When the (101) surface plane of Ni2BaP2 in I4/mmm, no. 139 (film thickness 3.8 Å) is calculated with DFT-PBE, the electron work function is 4.3 eV. We ran DFT-PBEsol on Ge2SiC in Cm and found that its DOS within ~0.4 eV of E_F is 0.216 states/eV per atom. When the (100) surface plane of R-Nb2O5 (film thickness 12.9 Å) is calculated with DFT-PBEsol, the CBM depth below vacuum is 4.3 eV. In the lab, Nb2O5 (phase not stated) shows an electron affinity of 4.25 eV (from conduction band minimum versus vacuum). We ran PW91 on the (010) surface plane of CSi7 in Cm, no. 8 (film thickness 9.1 Å) and found that its DOS within ~0.2 eV of E_F is 0.278 states/eV per atom. We ran DFT-PBEsol on the (100) surface plane of NiZrGe2 in Pmn21, no. 31 (film thickness 7.9 Å) and found that its DOS within ~0.2 eV of E_F is 0.536 states/eV per atom. We ran DFT-PBEsol on the (10-10) surface of MoCrC2 in P-3m1 (4.9 Å film) (remark: doubtful) and found that its avg. NN distance r_NN is 1.988 Å, its distance between the top and bottom atomic planes of the slab is 3.534 Å and its shortest interatomic contact is 1.942 Å. When InAl2N3 in P3m1 is calculated with DFT-PBE, the calculated electronic band gap is 1.1 eV. When a Te substitutional on Br in CsBr in I4/mmm, no. 139 (-1.5% biaxial strain in the (001) plane, 1/16 doping) is calculated with PET-OMat-S (machine-learned potential), the energy of substitution is 2.9 eV. When a neutral vacancy on the S sublattice (site 2 of 4) in Cu3AgAs4S4 in Pm, no. 6 (24 atoms per supercell) is calculated with DFT-PBEsol, the DOS within ~0.4 eV of E_F is 0.093 states/eV per atom. We ran DFT-PBEsol on the (001) surface plane of MnP-type PtSi (film thickness 8.9 Å) and found that its electron work function is 4.8 eV. In the lab, PtSi (Pnma) shows a work function of 5.4 eV (300 K). We ran r2SCAN+D3(BJ)-ATM+SOC on Ta3Nb2C5 in R-3m (remark: doubtful: it includes the strain energy of another functional's geometry) and found that its ΔE_f is -0.7 eV/atom. We ran DFT-PBEsol on the (010) surface plane of InAlSc4N6 in C2/m, no. 12 (film thickness 14.1 Å) and found that its VBM depth below vacuum is 3.5 eV. When Ag2NiSn in P4/nmm is calculated with DFT (LDA), the DOS within ~0.2 eV of E_F is 0.456 states/eV per atom. When a neutral Pb vacancy in Hf2Zr3Pb in P-6m2 (24-atom cell, from the pure elements) is calculated with DFT-PBEsol, the formation enthalpy is 1.7 eV. We ran DFT (LDA) on the (110) surface plane of MnFe in Pm-3m, no. 221 (film thickness 5.9 Å) and found that its net magnetization is 1.4 μB per atom. We ran MACE-MPA-0 (machine-learned potential) on RbCdHg3As3 in Pmm2 (remark: doubtful: it relaxed to a cell whose proportions differ from the given one's by over 8%) and found that its ΔE_f is -0.1 eV/atom. We ran WC on the (010) surface plane of Ga2InAs3 in Imm2, no. 44 (film thickness 18.7 Å) (remark: doubtful: it includes the strain energy of another functional's geometry) and found that its specific surface energy is 0.6 J/m^2. We ran DFT (LDA) on CGe4Si7 in Cm, no. 8 and found that its DOS within ~0.4 eV of E_F is 0.093 states/eV per atom. We ran optB86b-vdW on a neutral vacancy on the Ti sublattice (site 2 of 2) in ZnTi4SiC2 in P-6m2, no. 187 (32 atoms per supercell) and found that its DOS within ~0.4 eV of E_F is 0.516 states/eV per atom. When Al2In2P3As in Pmm2, no. 25 is calculated with PET-OMat-S (machine-learned potential), the Voigt–Reuss–Hill shear modulus is 36.18 GPa and the modulus of elasticity (Hill average) is 91.98 GPa. We ran HSE06@PBE on AlGa3Sb4 in P3m1, no. 156 and found that its calculated electronic band gap is 0.7 eV. When the (111) surface plane of L12-ordered Fe3Pt (film thickness 6.5 Å) is calculated with MEAM (force field), the specific surface energy is 2.3 J/m^2. When neutral antisite Si on the Ge sublattice (site 1 of 3) in Si2CGe in P3m1, no. 156 (36 atoms per supercell) is calculated with DFT-PBEsol, the DOS within ~0.4 eV of E_F is 0.193 states/eV per atom. We ran DFT-PBE on ZrHfN2 in P-6m2, no. 187 and found that its a is 3.171 Å and its lattice parameter c is 5.470 Å.